Computed values

hafnon (HfSiO$_{4}$), O monovacancy (VO), charge -1, spin 1/2, about Cs symmetry, nucleus: Si with 4 O at 1.59 to 1.64 Å, 3.16 Å from the atom with the most spin
functional: DFT-HSE06
remark: this charge is never the stable one; the isotropic part lacks core polarization
isotropic hyperfine interaction with the ²⁹Si nucleus: -25.6 MHz
²⁹Si dipolar hyperfine coupling T (A∥ = a$_{iso}$ + 2T): -1.81 MHz